DFT results

Formula  Symmetry  System  Theory  Remark  Work function [eV]  experimental value
FeB-type MnB  Pnma  (001) surface, 4.1 Å film  r2SCAN  doubtful  4.6  -
monoclinic CoGe  C2/m  (100) surface, 17.4 Å film  PBE  -  4.5  -
MgIn  P4/mmm  (110) surface, 4.6 Å thin film  LDA  -  4.1  -
WMoGeSi₃  Amm2  (010) surface, 4.6 Å thin film  LDA  -  4.7  -
Ru2Cu3Al5  C2/m  (110) surface, 4.0 Å film  PBEsol  -  4.6  -
KCrS₂ (potassium chromium disulfide)  R3̄m  (112̄0) surface, 5.4 Å thin film  PBEsol  -  3.2  -
Mn₂SbPSe₆  R3  two-dimensional (2D) nanosheet, N = 2 layers  rVV10  doubtful  5.0  -
TiSi (titanium monosilicide)  -  (010)-oriented film, around 7 angstroms thick, outermost silicon swapped out for carbon  r2SCAN  -  2.9  -
L21 FeCo₂Ge  -  (110) surface, 4.0 Å thin film  PBEsol  -  4.7  -
FeSb₂ (iron diantimonide)  -  (010)-oriented film, thickness t ≈ 13 Å  r2SCAN  doubtful  4.8  -
Li₂F  P3̄m1  (112̄0) surface, 7.2 Å thin film  PBE  -  2.7  -
TaWN₂  P6̄m2  (112̄0) surface, 4.3 Å thin film  rev-vdW-DF2  -  4.3  -
SnSi₃CGe₃  Cm  (010) surface, 7.7 Å thin film  PBEsol  -  4.7  -
TaSnSe4  P2/m  sheet, 2 layers  LDA  -  5.6  -
WC-type TaC  P-6m2  (11-20) surface, 9.1 Å film  RPBE  -  3.5  TaC (Fm-3m): work function 3.7 eV (vacuum work function)
Bi2Te3-type indium(III) telluride  R3̄m  two-dimensional (2D) nanosheet, N = 2 layers  PBE+D3(BJ)  -  5.2  -